Compound & System & Functional & Remark & log10 of the uptake rate ratio of Cu(111) to AlN at 150 °C & log10 of the uptake rate ratio of Cu(111) to AlN at 250 °C & log10 of the uptake rate ratio of Cu(111) to AlN at 350 °C \\
\hline
bare Cu(111) versus AlN(0001), with NH$_2$ on three in four of the top Al atoms and NH$_3$ on the rest & initial uptake of HfI4 with no inhibitor, under 10 Pa of precursor & transition-state theory on r2SCAN+rVV10 (no better than guessing on published processes) & this method missed its lab check on sticking probabilities; first steps on ideal surfaces, not a film's selectivity; this approach missed its lab check on selectivity; uptake on Cu(111) may be too high & 0.0 & 0.0 & 0.0 \\